DFT results

Within SevenNet-0 (machine-learned potential), a neutral Ge interstitial in SnGeSi6 (P3m1) (relative to the pure elements, supercell of 32 atoms) is found to have a defect formation energy of 2.02 eV.

Within HSE06, Ca4CuNi (Pmn21) is found to have a calculated band gap of 0.00 eV.